Calculated properties

Q: What does r2SCAN-D4//ωB97X-D3(BJ) give for the gas-phase ion-pair formation e⁻ + YEtCl2 → YEtCl⁺ (rearranged) + Cl⁻ + e⁻ (remark: not checked against measurements)?
A: The thermodynamic threshold (T = 0 K) is 7.62 eV.

Task: estimate the r2SCAN-D4//ωB97X-D3(BJ) result for the gas-phase dissociative ionization e⁻ + Si(vinyl)2 → Si(vinyl)⁺ + C2H3 + 2 e⁻ (remark: not checked against measurements).
Answer: thermodynamic threshold (T = 0 K) 10.28 eV

Task: estimate the B2GP-PLYP-D3(BJ)//ωB97X-D3(BJ) result for the gas-phase dissociative electron attachment e⁻ + RuCp(dmpd) → RuCp⁻ + dmpd (dmpd: 2,4-dimethylpentadienyl) (remark: not checked against measurements; the double hybrid and the other functionals disagree; a ground state's spin is unsure; spin-contaminated).
Answer: thermodynamic threshold (T = 0 K) 5.28 eV

Q: What does ωB97M-V//ωB97X-D3(BJ) give for the gas-phase dissociative ionization e⁻ + CoMe(CO)2 → CoMe(CO)⁺ + CO + 2 e⁻ (remark: not checked against measurements; unsure, as CCSD(T) disagrees)?
A: The thermodynamic threshold (T = 0 K) is 8.48 eV.